Calculated properties

DD-PBE0 predicts that Rh on the Co site (RhCo) in B2 Co1 O6 Tl1 (space group No. 148) (1/4 substitution) has a calculated widest gap near the Fermi level of 2.986 eV and a calculated gap between filled and empty levels of 2.986 eV.
HSE12s predicts that Al1 B1 Ga2 N4 (space group No. 111) has a calculated widest gap near the Fermi level of 4.504 eV and a calculated gap between filled and empty levels of 4.504 eV.